Simulation summary

AK13 predicts that the neutral V_Pd defect in KNaPdS2 (potassium sodium palladium sulfide) (#36) (50-atom supercell) (remark: doubtful: the run may have ended in a false, metastable or unconverged electronic or spin state) has a total spin magnetic moment of the cell of 0.009 Bohr magnetons and a maximum local spin moment of 0.204 Bohr magnetons. DFT (r2SCAN) predicts that the (1 1 0) facet of Ti3Se4 (titanium selenide) (#12) (film thickness 16.6 Å) has a surface energy of 0.75 J m-2. DFT (LDA) gives the (0 0 1) facet of BaSe3 (barium selenide) (#63) (film thickness 11.7 Å) an E_vac − E_VBM of 4.73 eV. MS-B86bl predicts that the (1 0 0) facet of Y2Ni2Sn intermetallic (#127) (film thickness 10.9 Å) (remark: doubtful: it includes the strain energy of another functional's geometry) has a surface energy of 1.34 J m-2. r²SCAN+SOC predicts that the (10-11) facet of SrO (strontium oxide) (#194) (film thickness 9.0 Å) has a computed VBM–CBM gap of 2.14 eV. When bulk SrO (Fm-3m) is measured, the band gap is 5.8 eV. TPSS gives the neutral Sc_Ir defect in Sc3Ir3Ge2Si (#157) (27-atom supercell, elemental reference states) (remark: doubtful: it includes the strain energy of another functional's geometry) an E_f of 1.06 eV. DFT (PBEsol) gives Fe substituting for Al (next to 8 Al, 1 Cu, 2 Ti and 1 W) in Ti2WCuAl8 (Amm2) (1 in 24) an electronic density of states near the Fermi level (within about 0.4 eV) of 0.446 states/eV per atom, a DOS spin polarization near EF of -6.97 %, a total spin magnetic moment of the cell of 1.322 Bohr magnetons and a maximum local spin moment of 1.420 Bohr magnetons. DFT (LDA) gives the (11-20) facet of NaGeP (#186) (film thickness 9.0 Å) a computed VBM–CBM gap of 0.23 eV. hybrid DFT (HSE06) gives the neutral Ti_Mo defect (8-fold site) in TiTaMo2 intermetallic (#99) (32-atom supercell, elemental reference states) (remark: doubtful: it includes the strain energy of another functional's geometry) an E_f of 0.24 eV. hybrid DFT (HSE06) gives InGa3As3Sb (#156) a computed HOMO-LUMO energy gap ΔEHL of 0.175 eV. MACE-MPA-0 (machine-learned potential) gives Co3Pt2Cu7 intermetallic (#10) a heat of formation of 0.01 eV/atom. hybrid DFT (HSE06) predicts that the Sc_La defect in SrLaY2Co intermetallic (#10) (1 in every 6 substituted) has an electronic density of states near the Fermi level (within about 0.4 eV) of 0.898 states/eV per atom. DFT (PBEsol) gives the (1 0 0) facet of HfNb2N (hafnium niobium nitride) (#129) (film thickness 9.7 Å) a surface energy of 2.56 J m-2. r²SCAN+rVV10 gives the Re_Ga defect in MnGaGe (manganese gallium germanide) (#129) (1 in every 8 substituted) (remark: doubtful: it includes the strain energy of another functional's geometry) an energy of substitution of 0.97 eV. r²SCAN+D3(BJ) gives a sheet of NbW4S5Se5 (#8) (2-layer-thick film) (remark: doubtful) an E_vac − EF of 5.68 eV. r²SCAN+D3(BJ) predicts that the Sr_In defect (site 1 of 2) in In3Te4 (indium telluride) (#166) (1 in every 12 substituted) has an energy of substitution of -2.34 eV. DFT (r2SCAN) gives the neutral Zn_Mg defect (site 1 of 2) in Mg3Zn4O7 (magnesium zinc oxide) (#12) (28-atom supercell) an average outward displacement of the defect's nearest neighbors of 0.023 angstrom and a largest atomic shift in the host crystal of 0.026 angstrom. DFT (r2SCAN) gives the neutral La_Y defect in LaY2Cu2Al7 intermetallic (#12) (36-atom supercell) an electronic density of states near the Fermi level (within about 0.4 eV) of 0.383 states/eV per atom. DFT (PBEsol) gives the (11-20) facet of Sc2NS (#194) (film thickness 8.3 Å) an E_vac − EF of 3.00 eV. r²SCAN+SOC gives Ba6Al2Sb4SO17 (#12) an electronic density of states near the Fermi level (within about 0.4 eV) of 0.065 states/eV per atom. r²SCAN+SOC predicts that TiRu5Si4 (titanium ruthenium silicide) (#123) has an electronic density of states near the Fermi level (within about 0.2 eV) of 0.216 states/eV per atom. HISS+SOC predicts that the (0 0 1) facet of HfPtGe (hafnium platinum germanide) (#62) (film thickness 19.1 Å) has a surface energy of 2.43 J m-2. r²SCAN+D3(BJ)+SOC predicts that the neutral V_Pt defect in MgYPt2 intermetallic (#225) (32-atom supercell) has an electronic density of states near the Fermi level (within about 0.4 eV) of 0.441 states/eV per atom. HSE12s predicts that the (1 0 0) facet of MnNi2Zn intermetallic (#139) (film thickness 5.6 Å) has a net magnetization of 1.50 μB/atom.